Computed values

[r²SCAN] cubic SiC (F-43m), coherent twin interface on the (111) plane, rotational twin, in-plane biaxial tension, ε = +2% (remark: not checked against measurements): planar fault energy = 10.3 mJ/m²
[PBEsol on r²SCAN geometries] cubic Si (Fd-3m), intrinsic SF on (111), 2% biaxial tensile strain in the plane (remark: not checked against measurements): planar fault energy = 60.2 mJ/m²
[PBEsol on r²SCAN geometries] cubic InAs (F-43m), coherent twin interface on the (111) plane, rotation twin, in-plane biaxial strain of −2% (remark: not checked against measurements): planar fault energy = 12.1 mJ/m²
[HSE06 on r²SCAN geometries] cubic GaAs (F-43m), antiphase boundary with (110) as its boundary plane, with an in-plane translation away from the ideal structure (remark: not checked against measurements): planar fault energy = 498 mJ/m²
[RPBE on r²SCAN geometries] hexagonal Zr (P6_3/mmc), cubic stacking inclusion, four layers thick, on (0001), for the pair of bounding faces (remark: not checked against measurements): planar fault energy = 382 mJ/m²
[RPBE on r²SCAN geometries] the intrinsic stacking fault on (111) in a random fcc Au0.917Sn0.083 alloy, without segregation (remark: the same calculation in r2SCAN missed its lab check): specific fault energy = -6.1 mJ/m²
[r²SCAN] Cu3Au (Pm-3m), superlattice intrinsic stacking fault on (111), with a shift of 1/3[-1-12], under 2% compressive biaxial strain in the plane (remark: this method missed its lab check): planar fault energy = 37.4 mJ/m²
[PBEsol on r²SCAN geometries] tetragonal TiAl (P4/mmm), superlattice intrinsic stacking fault (SISF) on (111), 1/6[11-2] shift, compressed by 3% perpendicular to the fault, work against the constant load included (remark: the same calculation in r2SCAN missed its lab check): planar fault energy = 133 mJ/m²
[r²SCAN with an RPA correction] cubic ZnSe (F-43m), intrinsic SF on (111) (remark: the same calculation in r2SCAN missed its lab check): planar fault energy = 13.3 mJ/m²
[RPBE on r²SCAN geometries] Re (P63/mmc), coherent twin boundary on (10-12) (remark: not checked against measurements): planar fault energy = 649 mJ/m²
[LDA on r²SCAN geometries] Hf (P63/mmc), I2 stacking fault on (0001), under 3% compressive strain along the plane's normal, counting the work against that constant stress (remark: not checked against measurements): planar fault energy = 364 mJ/m²
[PBEsol on r²SCAN geometries] cubic BAs (F-43m), coherent twin interface on the (111) plane, ortho-twin (remark: not checked against measurements): planar fault energy = -0.3 mJ/m²
[PBEsol on r²SCAN geometries] hexagonal Ge (P6_3/mmc), I3 stacking fault, also called T2, on the (0001) plane (remark: not checked against measurements): planar fault energy = -81.2 mJ/m²
[PBEsol on r²SCAN geometries] hexagonal ZnO (P6_3mc), (0001) I2 intrinsic stacking fault, ε_∥ = −2% (biaxial, in-plane, tension positive) (remark: not checked against measurements): planar fault energy = 37.3 mJ/m²
[PBEsol on r²SCAN geometries] intrinsic stacking fault (ISF) on the (111) plane of random zincblende ZnSe0.25S0.75, without solute segregation (remark: the same calculation in r2SCAN missed its lab check): specific fault energy = 13.9 mJ/m²
[r²SCAN] hexagonal Cd (P6_3/mmc), growth-type intrinsic stacking fault (I1) on (0001) (remark: not checked against measurements): planar fault energy = 27.8 mJ/m², unrelaxed fault energy = 26.2 mJ/m²